Simulation summary

Y4Ga2O9 (space group P2_1/c, #14) | r²SCAN with spin–orbit coupling | spin-orbit-induced spin splitting in the valence band: 0.00 meV | linear-in-k valence-band spin-splitting parameter: 0.00 eV Å | spin splitting of the conduction band: 0.00 meV | conduction band spin splitting parameter α_c: 0.00 eV Å
KV2SbO8 (space group Pnma, #62) | r²SCAN with spin–orbit coupling | spin-orbit-induced spin splitting in the valence band: 0.00 meV | linear-in-k valence-band spin-splitting parameter: 0.00 eV Å | spin splitting of the conduction band: 0.00 meV | conduction band spin splitting parameter α_c: 0.00 eV Å
ordered Sb2Se1.5S1.5 (space group P2_1/m, #11) | r²SCAN with spin–orbit coupling | spin-orbit-induced spin splitting in the valence band: 0.00 meV | linear-in-k valence-band spin-splitting parameter: 0.00 eV Å | spin splitting of the conduction band: 0.00 meV | conduction band spin splitting parameter α_c: 0.00 eV Å
SrPb5Br12 (space group C2/m, #12) | r²SCAN with spin–orbit coupling | spin-orbit-induced spin splitting in the valence band: 0.00 meV | linear-in-k valence-band spin-splitting parameter: 0.00 eV Å | spin splitting of the conduction band: 0.00 meV | conduction band spin splitting parameter α_c: 0.00 eV Å
CaAgBiSe3 (space group P2_1/m, #11) | r²SCAN with spin–orbit coupling | spin-orbit-induced spin splitting in the valence band: 0.00 meV | linear-in-k valence-band spin-splitting parameter: 0.00 eV Å | spin splitting of the conduction band: 0.00 meV | conduction band spin splitting parameter α_c: 0.00 eV Å
POF (space group Pna2_1, #33) | r²SCAN with spin–orbit coupling | spin-orbit-induced spin splitting in the valence band: 0.00 meV | spin splitting of the conduction band: 0.00 meV
MgZn2BeO4 (space group I-42m, #121) | r²SCAN with spin–orbit coupling | spin-orbit-induced spin splitting in the valence band: 0.00 meV | spin splitting of the conduction band: 0.00 meV
CuAsCl (space group R-3m) | r²SCAN with spin–orbit coupling | spin-orbit-induced spin splitting in the valence band: 0.00 meV | linear-in-k valence-band spin-splitting parameter: 0.00 eV Å | spin splitting of the conduction band: 0.00 meV | conduction band spin splitting parameter α_c: 0.00 eV Å
Y2(SO4)3 (space group C2/c, #15) | r²SCAN with spin–orbit coupling | spin-orbit-induced spin splitting in the valence band: 0.00 meV | linear-in-k valence-band spin-splitting parameter: 0.00 eV Å | spin splitting of the conduction band: 0.00 meV | conduction band spin splitting parameter α_c: 0.00 eV Å
C28H16N4O2S2 (space group P-1) | r²SCAN with spin–orbit coupling | spin-orbit-induced spin splitting in the valence band: 0.00 meV | linear-in-k valence-band spin-splitting parameter: 0.00 eV Å | spin splitting of the conduction band: 0.00 meV | conduction band spin splitting parameter α_c: 0.00 eV Å
BaZnOSe (space group P63mc) | r²SCAN with spin–orbit coupling | spin-orbit-induced spin splitting in the valence band: 0.00 meV | spin splitting of the conduction band: 0.00 meV | conduction band spin splitting parameter α_c: 0.16 eV Å
Pb3O2(SO4) (space group P21/m) | r²SCAN with spin–orbit coupling | spin-orbit-induced spin splitting in the valence band: 0.00 meV | linear-in-k valence-band spin-splitting parameter: 0.00 eV Å | spin splitting of the conduction band: 0.00 meV | conduction band spin splitting parameter α_c: 0.00 eV Å